Simulation summary

With rev-vdW-DF2, we obtain for the band of the S-H stretch of SH2 bonded to Zn (the 2nd highest in wavenumber of 6 such; 3 modes per cell) on zinc-blende ZnS(110), with one H2S for each top Zn, a third of them split into SH and H (1.2 nm² cell) a mean harmonic wavenumber weighted by IR intensity of 2329 1/cm.
Calculations on an O atom (neighbours Ga at 1.84 Å (which has 5 O), Ga at 1.85 Å (4 O), Zn at 2.16 Å (5 O), Zn at 2.44 Å (5 O)) in amorphous In-Ga-Zn oxide (In:Ga:Zn = 1:2:1) (defect-free, quenched sample 1, 1 eV broadening, energy scale calibrated to ZnO's measured peak) with LAK with a full core hole on r2SCAN geometries (remark: such values missed their lab check; a learned potential made the glass) yield a photon energy at which the O K-edge absorption cross section first reaches 0.25 Mb of 532.68 eV, an absorption-weighted mean photon energy ⟨E⟩ at the O K edge from 528 to 548 eV of 538.46 eV and a photon energy hν of the single maximum in the O K-edge photoabsorption cross-section of 535.2 eV.
Calculations on the reaction Si-H* + HfCl4 → Si-Cl* + HfHCl3 on H-covered Si0.5Ge0.5(100)-(2×1) in which both atoms of every dimer carry one H each (10 Pa gas pressure, 1.22 nm² cell) with transition-state theory on optB88-vdW//r2SCAN+rVV10 (remark: r2SCAN+rVV10 missed its lab check on sticking probabilities; one random arrangement of the alloy) yield an Arrhenius activation energy at 250 °C, relative to the adsorbed state of 1.12 eV, a log k (base 10, k in s⁻¹) for the surface reaction from the adsorbed state at 250 °C of 1.3, a log10(k_rev/s⁻¹) at 250 °C of 11.1 and a log10 of the probability of reaction per gas-surface collision at 250 °C of -10.3.
Calculations on a Zn atom (bonded to 4 O and 1 H; to 5 O without the defect; 1.98 Å from the defect) at an O vacancy holding one H (charge -1; as H on metal; the missing O was bonded to 1 In and 2 Zn; nearest metals Zn at 1.8 Å, Zn at 2.0 Å, In at 2.2 Å, In at 3.2 Å and Zn at 3.3 Å) in amorphous ternary oxide containing indium and zinc in a mole ratio of 1 to 2 with LAK on r2SCAN geometries (remark: such values missed their lab check; a learned potential made the glass; it may ionize in a larger cell; metals trap two of the electrons, and in HSE06 such forms are almost never as stable as charge +1) yield a ⁶⁷Zn NQCC (C_Q) of -10.2 MHz.